With transition-state theory on rev-vdW-DF2//r2SCAN+rVV10, we obtain for the reaction SiH3Cl(g) → SiH3* + Cl* (dissociative adsorption) at the two atoms of one dimer (bare Si and bare Si) on otherwise hydrogen-covered silicon (001)-(2×1) surface (lateral cell area of 2.36 nm²) (remark: r2SCAN+rVV10 missed its lab check on barriers) a log10 of the rate of crossing the barrier in s⁻¹ (from the gas at 1 Torr, per free site, 400 °C) of 3.0, a log10 of the rate of crossing the barrier in s⁻¹ (from the gas at 1 Torr, per free site, 600 °C) of 2.8, a log10 of the rate of crossing the barrier in s⁻¹ (from the gas at 1 Torr, per free site, 800 °C) of 2.7, a log10 of the rate of crossing the barrier in s⁻¹ (from the gas at 1 Torr, per free site, 1000 °C) of 2.7, a log10 of the rate constant of crossing the barrier in s⁻¹ (from the adsorbed state, 400 °C) of 11.0 and a log10 of the rate constant of crossing the barrier in s⁻¹ (from the adsorbed state, 600 °C) of 11.3.

With transition-state theory on HSE06-D3(BJ)//r2SCAN+rVV10, we obtain for the etch step (*O)3Si(CF3) + H2O(g) → (*O)3Si(OH) + CHF3(g) (H2O replacing CF3) on (101) surface of α-cristobalite SiO$_2$ with a single-silanol density of 4.9 nm⁻² (1.63 nm² slab model) (remark: r2SCAN+rVV10 missed its lab check on barriers; a higher saddle may lie on the way) a log10 of the rate of crossing the barrier in s⁻¹ (from the gas at 1 Torr, per free site, 25 °C) of -17.7, a log10 of the rate of crossing the barrier in s⁻¹ (from the gas at 1 Torr, per free site, 250 °C) of -9.4, a log10 of the rate of crossing the barrier in s⁻¹ (from the gas at 1 Torr, per free site, 600 °C) of -4.8, a log10 of the rate constant of crossing the barrier in s⁻¹ (from the adsorbed state, 25 °C) of -15.6, a log10 of the rate constant of crossing the barrier in s⁻¹ (from the adsorbed state, 250 °C) of -4.0 and a log10 of the rate constant of crossing the barrier in s⁻¹ (from the adsorbed state, 600 °C) of 2.2.

Calculations on the reaction PH3(g) → PH2* + H* (dissociative adsorption) at the two atoms of one dimer (bare Ge and bare Ge) on clean Si(001) (2×1) with two atomic layers of Ge on top (lateral cell area of 2.36 nm²) with transition-state theory on rev-vdW-DF2//r2SCAN+rVV10 (remark: r2SCAN+rVV10 missed its lab check on barriers) yield a log10 of the rate of crossing the barrier in s⁻¹ (from the gas at 1 Torr, per free site, 400 °C) of 1.1, a log10 of the rate of crossing the barrier in s⁻¹ (from the gas at 1 Torr, per free site, 600 °C) of 1.4, a log10 of the rate of crossing the barrier in s⁻¹ (from the gas at 1 Torr, per free site, 800 °C) of 1.6, a log10 of the rate of crossing the barrier in s⁻¹ (from the gas at 1 Torr, per free site, 1000 °C) of 1.9, a log10 of the rate constant of crossing the barrier in s⁻¹ (from the adsorbed state, 400 °C) of 5.6 and a log10 of the rate constant of crossing the barrier in s⁻¹ (from the adsorbed state, 600 °C) of 7.2.

With transition-state theory on HSE06-D3(BJ)//r2SCAN+rVV10 with a ωB97M-V cluster correction, we obtain for the etch step (*Ge)(*GeH)2GeF + HF(g) → (*Ge)(*GeH)GeF2 + *GeH2 (HF breaking the Ge-Ge chain bond) on Ge(110), with one H on each top Ge atom (1.36 nm² cell) (remark: r2SCAN+rVV10 missed its lab check on barriers) a log10 of the rate of crossing the barrier in s⁻¹ (from the gas at 1 Torr, per free site, 25 °C) of -26.9, a log10 of the rate of crossing the barrier in s⁻¹ (from the gas at 1 Torr, per free site, 250 °C) of -14.0, a log10 of the rate of crossing the barrier in s⁻¹ (from the gas at 1 Torr, per free site, 600 °C) of -7.0, a log10 of the rate constant of crossing the barrier in s⁻¹ (from the adsorbed state, 25 °C) of -24.0, a log10 of the rate constant of crossing the barrier in s⁻¹ (from the adsorbed state, 250 °C) of -8.5 and a log10 of the rate constant of crossing the barrier in s⁻¹ (from the adsorbed state, 600 °C) of -0.2.